First-principles data

With PBEsol, we obtain for a vanadium atom occupying a Sn lattice site (site 2 of 2) in SnC [P6_3mc, #186] (25% V doping, +0.8% biaxial strain in the (0001) plane) a net spin moment of the cell of 1 μB.

With PBE, we obtain for a neutral Si vacancy in α-quartz SiO2 (cell size N_atoms = 27) a net spin moment of the cell of 4.001 μB and a largest spin moment on one atom of 0.796 μB.

Calculations on a neutral Ga vacancy (site 4 of 6) in Ga3P2As [Cm, #8] (cell size N_atoms = 36) with r2SCAN yield a net spin moment of the cell of 0.997 μB and a largest spin moment on one atom of 0.183 μB.

With r2SCAN, we obtain for a Sb atom occupying a Se lattice site in Mg2Zn2S3Se [P3m1, #156] (1 of 4 replaced) (remark: doubtful: the moment doesn't fit the electron count, so bands are partly filled on this k-mesh) a net spin moment of the cell of 0.556 μB and a largest spin moment on one atom of 0.107 μB.

Calculations on a neutral Si vacancy (site 2 of 2) in GeSi3O8 [C2/m] (36-atom cell) with PBE (remark: doubtful: the moment doesn't fit the electron count, so bands are partly filled on this k-mesh) yield a net spin moment of the cell of 3.476 μB and a largest spin moment on one atom of 0.402 μB.

With BLYP, we obtain for a neutral C vacancy (site 4 of 5) in ordered Sn0.2Si0.8C [P3m1, #156] (cell size N_atoms = 30) (remark: doubtful) a net spin moment of the cell of 0.401 μB and a largest spin moment on one atom of 0.037 μB.

With PBEsol+D3, we obtain for a Pb atom occupying an Al lattice site in AlAs [Imm2, #44] (-1.5% (110) epitaxial strain, dopant fraction 1/16) (remark: doubtful: the moment doesn't fit the electron count, so bands are partly filled on this k-mesh) a net spin moment of the cell of 0.705 μB and a largest spin moment on one atom of 0.108 μB.

Calculations on a neutral Si vacancy in ZrSiC2 [R3m, #160] (cell size N_atoms = 28) with LDA (remark: doubtful) yield a net spin moment of the cell of 0.200 μB and a largest spin moment on one atom of 0.031 μB.

With LDA, we obtain for neutral antisite Fe on the Bi sublattice in rhombohedral BiFeO3 [R3c, #161] (cell size N_atoms = 30) a net spin moment of the cell of 5 μB and a largest spin moment on one atom of 4.036 μB.

Calculations on Si substituting for P in BP [P63/mmc] (1 in 18) with rev-vdW-DF2 (remark: doubtful) yield a net spin moment of the cell of 0.437 μB and a largest spin moment on one atom of 0.049 μB.

With PBEsol, we obtain for N substituting for C (next to 1 Si and 3 Ti) in TiSiC2 [P3m1] (under -1.5% of biaxial strain in the (0001) plane (on the ordered crystal's own axes), 1 in 16) a net spin moment of the cell of 0.990 μB and a largest spin moment on one atom of 0.117 μB.

With PBE+D3(BJ), we obtain for a Sn atom occupying an Al lattice site in LiAlS2 [P3m1, #156] (1 of 9 replaced) (remark: doubtful: the moment doesn't fit the electron count, so bands are partly filled on this k-mesh) a net spin moment of the cell of 0.750 μB and a largest spin moment on one atom of 0.243 μB.

Calculations on a neutral Ge vacancy (site 2 of 2) in GeSi2N4 [Pm] (28-atom cell) with PBE+D3 yield a net spin moment of the cell of 3.999 μB and a largest spin moment on one atom of 0.357 μB.

With PBE, we obtain for a Mn atom occupying a Zn lattice site in ordered Cd0.5Zn0.5O [Cm, #8] (+3% biaxial strain in the (10-10) plane (indexed on the ordered cell), 25% Mn doping) (remark: doubtful: the moment doesn't fit the electron count, so bands are partly filled on this k-mesh) a net spin moment of the cell of 4.761 μB and a largest spin moment on one atom of 3.683 μB.

Calculations on a Bi atom occupying a Se lattice site in Mg4SSeTe2 [Pm, #6] (1 of 4 replaced) with PBE+D3(BJ) (remark: doubtful) yield a net spin moment of the cell of 0.333 μB and a largest spin moment on one atom of 0.173 μB.

Calculations on Bi substituting for Se in Mo2S2SeTe [P3m1] (1 in 4) with LDA (remark: doubtful) yield a net spin moment of the cell of 0.001 μB and a largest spin moment on one atom of 0.000 μB.

With r2SCAN, we obtain for Nb substituting for Zr in ZrO2 [P42/nmc] (1 in 8) a net spin moment of the cell of 1 μB and a largest spin moment on one atom of 0.761 μB.

Calculations on a neutral La vacancy in CsLaS2 [R-3m, #166] (28-atom supercell, +2% in-plane biaxial strain, (0001)-oriented in the ordered crystal's frame) with PBEsol yield a net spin moment of the cell of 3 μB and a largest spin moment on one atom of 0.284 μB.

Calculations on a Ca atom occupying an Y lattice site in CsY2CAs [P4mm, #99] (+1% biaxial strain in the (001) plane (indexed on the ordered cell), 12.5% Ca doping) with PBE (remark: doubtful) yield a net spin moment of the cell of 0.109 μB and a largest spin moment on one atom of 0.012 μB.

Calculations on a neutral H interstitial in delafossite CuScO2 [R-3m] (28-atom cell) with revTPSS yield a net spin moment of the cell of 1 μB and a largest spin moment on one atom of 0.197 μB.

Calculations on a neutral Cd-on-Pt antisite in CdPtF6 [R-3] (32-atom cell) with PBE (remark: doubtful) yield a net spin moment of the cell of 0.003 μB and a largest spin moment on one atom of 0.000 μB.

Calculations on a Te atom occupying an I lattice site in SbSeI [Pnma, #62] (1 of 8 replaced) with PBE+D3(BJ) yield a net spin moment of the cell of 0.998 μB and a largest spin moment on one atom of 0.311 μB.

With r2SCAN, we obtain for a P atom occupying an O lattice site (next to 1 Hf and 2 Zr) in HfZr2TiO8 [Cmmm, #65] (1 of 16 replaced) a net spin moment of the cell of 1 μB and a largest spin moment on one atom of 0.342 μB.

With PBE, we obtain for a Hg atom occupying an In lattice site in In2GeSiO7 [Cm, #8] (1 of 8 replaced) a net spin moment of the cell of 1 μB and a largest spin moment on one atom of 0.152 μB.